| Crystal | Symmetry | Case | Method | Specific surface energy [J/m^2] |
|---|---|---|---|---|
| Au₂SnF₈ (11̄1) surface | P1̄, #2 | F-terminated, with F and AuF beneath | r2SCAN+rVV10 | 0.54 |